DFT results

tetragonal Al4 Pt1 Rh3 (P4/mmm, No. 123); DFT (PBEsol) (remark: without LO-TO splitting); highest zone-center phonon 379 cm⁻¹
tetragonal Al1 K1 Se2 (I4/mcm, No. 140); optB88-vdW; electron effective mass 0.23 electron masses
rhombohedral ordered Sr0.25Ba0.75S (R-3m, No. 166), fixed SrPb3S4 cell; DD-RSH-CAM; calculated smallest direct gap 3.536 eV
trigonal Al4 As1 B2 P5 (P3m1, No. 156); B3PW91; calculated smallest direct gap 1.867 eV
monoclinic magnesium antimonate (C2/m, No. 12); DFT (PBEsol); elastic Debye temperature 422.9 K
BiTlF6 (R-3); HSE06 hybrid DFT; calculated band gap 3.51 eV
cubic Ba3 Mg1 O1 (Pm-3m, No. 221), -2% (001) biaxial strain; SCAN; density of states within about 0.2 eV of the Fermi level 0.835 states/eV per atom; energy relative to the unstrained cell 1.159 meV/atom; mean in-plane stress, positive in tension -0.513 GPa
cubic Au1 Ga1 Hf1 (F-43m, No. 216); HSE06 hybrid DFT; calculated smallest direct gap 1.323 eV
InGaS2Te (Cc); DFT (PBEsol); electron effective mass 0.22 electron masses
HfIr (Pmma); vdW-DF3-opt1; volume 17.2 Å³ per atom
B5N3PAs (Imm2); DFT-LDA (remark: doubtful); hole mass (harmonic mean over directions) 0.287 m_e
Ba2La2Ag2SeS5 (Cm); r2SCAN meta-GGA (remark: without LO-TO splitting); highest zone-center phonon 291 cm⁻¹